{"formula": "In5NAs4", "sg": "R3m", "case": "+2.25% shear strain between [0001] and [1-100]", "xc": "r²SCAN", "average nearest-neighbor distance [Å]": 2.494, "min. In–1NN distance [Å]": 2.164, "longest In–neighbour distance in the first coordination sphere [Å]": 2.643}
{"formula": "ordered Mo0.75W0.25Se2", "sg": "Imm2", "case": "+3.6% biaxial strain parallel to (010), zero out-of-plane strain", "xc": "PBE+D3(BJ)", "average nearest-neighbor distance [Å]": 2.555, "min. Se–1NN distance [Å]": 2.552, "longest Se–neighbour distance in the first coordination sphere [Å]": 2.563}
{"formula": "TiMo", "sg": "Cmmm", "case": "applied [100]–[010] shear of +1.12%", "xc": "GGA-PBEsol", "average nearest-neighbor distance [Å]": 2.639, "min. Mo–1NN distance [Å]": 2.639, "longest Mo–neighbour distance in the first coordination sphere [Å]": 3.141}
{"formula": "SrPbCd4O6", "sg": "Cmmm", "case": "lattice fixed to that of SrPbMn4O6", "xc": "GGA-PBE", "average nearest-neighbor distance [Å]": 2.120, "average nearest-neighbor distance at the 4-coordinate Cd site [Å]": 2.101}
{"formula": "CdGeCl6", "case": "isolated sheet, lattice fixed to that of CdSiCl6", "xc": "GGA-PBE", "average nearest-neighbor distance [Å]": 2.375, "thickness excluding van der Waals radii [Å]": 2.767, "average nearest-neighbor distance at the 6-coordinate Ge site [Å]": 2.336}
{"formula": "GeSiCSn", "sg": "Pm", "case": "-1.5% biaxial strain parallel to (010), zero out-of-plane strain", "xc": "GGA-PBEsol", "average nearest-neighbor distance [Å]": 2.085, "min. Si–1NN distance [Å]": 1.830, "longest Si–neighbour distance in the first coordination sphere [Å]": 1.874}
{"formula": "CaTi4Se8", "sg": "R-3m", "case": "on the lattice of CaTi4S8", "xc": "GGA-PBE", "average nearest-neighbor distance [Å]": 2.523, "average nearest-neighbor distance at the 3-coordinate Se site [Å]": 2.533}
{"formula": "Ba2ScNbO6", "sg": "C2/m", "case": "lattice fixed to that of Ba2NdNbO6", "xc": "GGA-PBEsol", "average nearest-neighbor distance [Å]": 2.245, "average nearest-neighbor distance at the 6-coordinate Sc site [Å]": 2.204}